Calculated properties

According to DFT (PBE), ytterbium monoselenide (No. 225) (in the YbS lattice) (remark: without LO-TO splitting) has a highest optical phonon frequency at Γ of 164 cm-1.
According to DFT (PBE), GeSiTaTi (No. 47) has a longest Ti–neighbour distance in the first coordination sphere of 2.589 Å.